Calculated properties

Calculations on orthorhombic magnesium tin nitride(100) surface (film thickness 14.8 Å) with MS1 yield an EA of 4.24 eV.